Within r2SCAN, near-interfacial V_O with a neighboring 2 O → 2 N substitution in the a-SiO2/a-InGaZnO4 stack (model 2) (within non-crystalline InGaZnO4, 2.3 Å from interface no. 1) (remark: one site in one model; one charge is only metastable; the glass itself may hold the carrier; involves a charge at which two N have bonded as N2 or its anion; the defect moves or rebonds away from this site; includes a wider rearrangement of the stack; an unsure charge correction; its depth differs with its charge; the same calculation in HSE06 missed its lab check) is found to have a transition level above valence band of amorphous InGaZnO4 (+5/0) of 1.65 eV.